- InGa₃N₃As in P3m1: DFT-LDA formation energy -0.4 eV atom⁻¹
- Al3InN4 in Amm2, Imm2 order: SCAN (remark: doubtful: it includes the strain energy of another functional's geometry) formation energy -1.2 eV atom⁻¹
- intermetallic Y₂Co₂Hg in P4/mbm: DFT (PBE) formation energy -0.2 eV atom⁻¹
- TiSn2S4Se2 in P3m1: PET-MAD-S 1.6+D3(BJ) (machine-learned potential) formation energy -0.8 eV atom⁻¹
- ordered NiSi₀.₂₅Ge₀.₇₅ in Cm: DFT (PBEsol) formation energy -0.4 eV atom⁻¹
- cesium lead selenide Cs₂PbSe₃ in C2/m: MS2 formation energy -0.9 eV atom⁻¹
- intermetallic PdPtCu₆ in Fm3̄m: DFT (PBE) formation energy -0.1 eV atom⁻¹
- ordered CdSe₀.₂₅S₀.₇₅ in Pm3̄m: PET-OMat-S (machine-learned potential) formation energy -0.5 eV atom⁻¹
- titanium tantalum carbide Ti₃Ta₅C₄ in P3m1: PET-OMat-S (machine-learned potential) formation energy -0.6 eV atom⁻¹
- barium strontium nickel fluoride BaSrNiF₆ in Aea2: PBE+U formation energy -3.4 eV atom⁻¹
- scandium gallium magnesium oxide ScGaMgO₄ in R3m: r2SCAN meta-GGA (remark: doubtful: it includes the strain energy of another functional's geometry) formation energy -3.0 eV atom⁻¹
- AgBiNF in P3m1: rev-vdW-DF2 formation energy -0.2 eV atom⁻¹